Crystal & Case & Functional & Remark & Result \\
\hline
oxygen vacancy in amorphous indium–gallium–zinc oxide (In:Ga:Zn atomic ratio 3:2:1) & averaged over O sites with 2 In + 1 Ga neighbours & r2SCAN & a learned potential made the glass; not checked against measurements & relative site energy versus the average O site (q = +2) 0.00 eV \\
interstitial H in amorphous In-Ga-Zn-O with an In:Ga:Zn atomic ratio of 1:3:6 & averaged over O sites with 1 Ga + 3 Zn neighbours & r2SCAN & a learned potential made the glass; not checked against measurements & relative site energy versus the average O site (q = +1) 0.06 eV \\
an O vacancy in amorphous In-Ga oxide (In:Ga = 1:2) & mean over O sites bonded to 2 In + 1 Ga & r2SCAN & a learned potential made the glass; not checked against measurements & relative site energy versus the average O site (q = +2) 0.05 eV \\
hydrogen interstitial defect in a-Ga-Zn-O, Ga/Zn = 1/1 & averaged over O sites with 3 Ga + 1 Zn neighbours & r2SCAN & a learned potential made the glass; not checked against measurements & relative site energy versus the average O site (q = +1) 0.26 eV \\
V_O defect in amorphous In-Zn oxide, In/Zn = 5/1 & averaged over O sites with 1 In + 3 Zn neighbours & r2SCAN & a learned potential made the glass; not checked against measurements & relative site energy versus the average O site (q = +2) -0.04 eV \\
oxygen vacancy in amorphous indium–gallium–zinc oxide (In:Ga:Zn atomic ratio 1:1:4) & averaged over O sites with 1 Ga + 2 Zn neighbours & r2SCAN & a learned potential made the glass; not checked against measurements & relative site energy versus the average O site (q = +2) 0.07 eV \\
hydrogen interstitial defect in a-In-Zn-O, In/Zn = 2/1 & mean for oxygen sites bound to 4 In & r2SCAN & a learned potential made the glass; not checked against measurements & relative site energy versus the average O site (q = +1) 0.23 eV \\
V_O defect in amorphous In-Zn oxide, In/Zn = 1/1 & averaged over O sites with 2 In + 2 Zn neighbours & r2SCAN & a learned potential made the glass; not checked against measurements & relative site energy versus the average O site (q = +2) 0.05 eV \\
interstitial H in amorphous In-Zn oxide (In:Zn = 1:3) & mean over O sites bonded to 1 In + 3 Zn & r2SCAN & a learned potential made the glass; not checked against measurements & relative site energy versus the average O site (q = +1) 0.03 eV \\
an O vacancy in amorphous InGaZnO4 (cooled at 270 K/ps) & mean over O sites bonded to 3 Ga & r2SCAN & a learned potential made the glass; not checked against measurements & relative site energy versus the average O site (q = +2) -0.18 eV \\
oxygen vacancy in amorphous indium–gallium–zinc oxide (In:Ga:Zn atomic ratio 5:1:6) & averaged over O sites with 1 Ga + 2 Zn neighbours & r2SCAN & a learned potential made the glass; not checked against measurements & relative site energy versus the average O site (q = +2) 0.31 eV \\
interstitial H in amorphous In-Ga-Zn-O with an In:Ga:Zn atomic ratio of 10:1:1 & averaged over O sites coordinated by 2 In, 1 Ga and 1 Zn & r2SCAN & a learned potential made the glass; not checked against measurements & relative site energy versus the average O site (q = +1) 0.21 eV \\
oxygen vacancy in amorphous indium–gallium–zinc oxide (In:Ga:Zn atomic ratio 2:1:2) & averaged over O sites with 2 In + 1 Zn neighbours & r2SCAN & a learned potential made the glass; not checked against measurements & relative site energy versus the average O site (q = +2) -0.34 eV \\
an O vacancy in amorphous In-Ga-Zn oxide (In:Ga:Zn = 1:2:1) & mean over O sites bonded to 1 In + 1 Ga + 2 Zn & r2SCAN & a learned potential made the glass; not checked against measurements & relative site energy versus the average O site (q = +2) -0.14 eV \\
oxygen vacancy in amorphous indium–gallium–zinc oxide (In:Ga:Zn atomic ratio 3:1:1) & averaged over O sites with 3 In + 1 Zn neighbours & r2SCAN & a learned potential made the glass; not checked against measurements & relative site energy versus the average O site (q = +2) 0.00 eV \\
interstitial H in amorphous In-Ga-Zn-O with an In:Ga:Zn atomic ratio of 5:1:3 & averaged over O sites coordinated by 2 In, 1 Ga and 1 Zn & r2SCAN & a learned potential made the glass; not checked against measurements & relative site energy versus the average O site (q = +1) 0.22 eV \\
interstitial H in amorphous In-Ga-Zn-O with an In:Ga:Zn atomic ratio of 2:1:3 & mean for oxygen sites bound to 4 Zn & r2SCAN & a learned potential made the glass; not checked against measurements & relative site energy versus the average O site (q = +1) -0.13 eV \\
interstitial H in amorphous In-Ga-Zn oxide (In:Ga:Zn = 4:2:3) & mean over O sites bonded to 2 In + 2 Ga & r2SCAN & a learned potential made the glass; not checked against measurements & relative site energy versus the average O site (q = +1) 0.09 eV \\
an O vacancy in amorphous In-Ga oxide (In:Ga = 3:1) & mean over O sites bonded to 2 In + 1 Ga & r2SCAN & a learned potential made the glass; not checked against measurements & relative site energy versus the average O site (q = +2) 0.06 eV \\
hydrogen interstitial defect in a-In-Zn-O, In/Zn = 1/2 & mean for oxygen sites bound to 4 Zn & r2SCAN & a learned potential made the glass; not checked against measurements & relative site energy versus the average O site (q = +1) -0.02 eV \\
interstitial H in amorphous In-Ga-Zn oxide (In:Ga:Zn = 2:3:1) & mean over O sites bonded to 2 In + 2 Ga & r2SCAN & a learned potential made the glass; not checked against measurements & relative site energy versus the average O site (q = +1) 0.21 eV \\